{"compound": "wurtzite GaN", "space_group": "P6_3mc", "system": "Va_Ga defect, charge -1, spin 1, about Cs symmetry, nucleus: Ga with 4 N at 1.92 to 1.95 Å, 1.92 Å from the atom with the most spin, mean of 4 alike", "method": "DD-PBE0 on HSE06 geometries", "remark": "the isotropic part lacks core polarization", "Fermi contact term for ⁶⁹Ga [MHz]": -48.4, "Ga-69 dipolar hyperfine constant A_dip (A∥ = A_iso + 2A_dip) [MHz]": 0.42}